* cubic Tl3VSe4 (space group I-43m), conduction-band electrons: r2SCAN+SOC Seebeck coefficient at 600 K (doping 1e+18 per cm³) -792 μV/K, Seebeck coefficient at 600 K (doping 1e+19 per cm³) -594 μV/K, Seebeck coefficient at 600 K (doping 1e+20 per cm³) -396 μV/K, Seebeck coefficient at 600 K (doping 1e+21 per cm³) -200 μV/K